{"formula": "wurtzite AlN with In on 16.7% of the cation sites, with the dopants confined to every second basal plane", "case": "stress-free, Al40In8N48 cell, uniform polarization reversal through the layered hexagonal structure", "xc": "r²SCAN+rVV10", "average anion displacement relative to the cations [Å]": 1.233, "average dynamical charge per anion along the switching path [e]": -2.97}